DFT results

compound; symmetry; method; result; expt.
Ca3Cu4Si4; Immm; r2SCAN meta-GGA; formation energy -0.36 eV per atom; -
Pd6Ga2B; No. 225; r2SCAN meta-GGA; bulk modulus 171 GPa; -
FePSe; No. 14; r2SCAN shifted to the HSE06 gap; "calculated onset above band gap 0.26 eV; onset of direct absorption at 10 per μm 1.40 eV; direct absorption at 589 nm 17 per μm; efficiency of an ideal solar cell 0.5 μm thick by direct absorption 23.7 %"; -
ordered InI0.2Br0.8; No. 12; r2SCAN+rVV10; "mean Bader charge (In) 0.67 e; mean Bader charge (I) -0.59 e; mean Bader charge (Br) -0.69 e"; -
hexagonal Gd2O3; P-3m1; r2SCAN shifted to the HSE06 gap; "refractive index at long wavelengths 2.03; electronic permittivity 4.13; refractive index at 589 nm 2.07; birefringence at long wavelengths 0.038; birefringence at 589 nm 0.039; Abbe number 43"; "Gd2O3 (C, Ia-3): refractive index = 1.977 (at 589 nm); Gd2O3 (phase not stated): electronic permittivity = 4.4 (from n squared)"
CsMnP; No. 129; r2SCAN+rVV10 shifted to the HSE06 gap; "refractive index at long wavelengths 2.78; electronic permittivity 7.72; refractive index at 589 nm 3.29; birefringence at long wavelengths 0.234; birefringence at 589 nm 0.268; onset of direct absorption at 1 per μm 1.60 eV"; -
CuMg4O5; No. 12; r2SCAN meta-GGA; "elastic constant (C44) 128 GPa; elastic constant (C55) 90.6 GPa; elastic constant (C66) 140 GPa; elastic constant (C15) -27.1 GPa; elastic constant (C25) -3.7 GPa; elastic constant (C35) -39.2 GPa"; -
BaScO2F; P4/mmm; r2SCAN meta-GGA; "hole mass (in the ab plane) 1.0 m_e; hole mass (along c) 42 m_e"; -
CsLiY2S4; Cmcm; r2SCAN+rVV10; "electrons per atom (filled shells, Cs 5p) 6.0; band centre from the valence band top (filled shells, Cs 5p) -6.99 eV; electrons per atom (filled shells, Y 4d) 1.7; electrons per atom (filled shells, S 3p) 5.0; band centre from the valence band top (filled shells, S 3p) -1.52 eV"; -
MnNiPdPt; No. 47; r2SCAN meta-GGA; states at Fermi level with spin-orbit coupling 0.60 per eV per atom; -
Ba2Fe3B5; No. 5; r2SCAN meta-GGA; "states at the Fermi level per eV per atom of its element (Ba 5d) 0.31; states at the Fermi level per eV per atom of its element (Fe 3d) 0.79; states at the Fermi level per eV per atom of its element (B 2p) 0.16"; -
Ca2Ga2GeO7; P21; r2SCAN meta-GGA; r2SCAN gap without the coupling 3.90 eV; -
Mg6IrAg2; No. 164; r2SCAN meta-GGA; "states at the Fermi level per eV per atom of its element (Ir 5d) 0.61; states at the Fermi level per eV per atom of its element (Ag 4d) 0.042"; -
Cs2LiYAt6; No. 225; HSE06 hybrid DFT; calculated band gap 3.50 eV; -
Sr3Pd8Au; No. 166; r2SCAN meta-GGA; "states at the Fermi level per eV per atom of its element (Sr 4d) 0.12; states at the Fermi level per eV per atom of its element (Pd 4d) 0.71; states at the Fermi level per eV per atom of its element (Au 5d) 0.17"; -
Fr5Rb3H8; R-3m; r2SCAN+rVV10; formation energy -0.24 eV per atom; -
Sr2AgCuSe2F2; No. 115; r2SCAN meta-GGA; "mean Bader charge (Ag) 0.19 e; mean Bader charge (Sr) 1.63 e; mean Bader charge (Cu) 0.36 e; mean Bader charge (Se) -1.04 e; mean Bader charge (F) -0.87 e"; -
Ca3Ga2Bi4; C2/c; r2SCAN+rVV10; "nearest neighbours (Ga–Bi) 2.71 Å; nearest neighbours (Ca–Bi) 3.12 Å"; -
NaGa2VO6; No. 15; r2SCAN meta-GGA; "energy above hull 58 meV/atom; cohesive energy 5.08 eV/atom; density 3.89 g/cm³"; -
La3YPt8; No. 160; r2SCAN meta-GGA; bulk modulus 162 GPa; -
InTi4S8; No. 166; r2SCAN meta-GGA; "mean Bader basin volume (In) 21.4 Å³; mean Bader basin volume (Ti) 8.9 Å³; mean Bader basin volume (S) 27.2 Å³"; -
Mn3Ni; No. 123; r2SCAN meta-GGA; "interband ε2 (0.5 eV) 40; interband ε2 (0.75 eV) 32; interband ε2 (1 eV) 21; interband ε2 (1.25 eV) 14; interband ε2 (1.5 eV) 11; interband ε2 (2 eV) 13"; -
CaPt2Al3; No. 191; r2SCAN meta-GGA; states at the Fermi level 0.41 per eV per atom; -
Ta3N5; Cmcm; r2SCAN meta-GGA; "electron density of states mass 0.81 m_e; effective density of conduction states at 300 K 1.8e+19 per cm³; distance to the next conduction band 0.43 eV; hole mass 0.62 m_e; hole density of states mass 0.98 m_e; effective density of valence states at 300 K 2.4e+19 per cm³"; -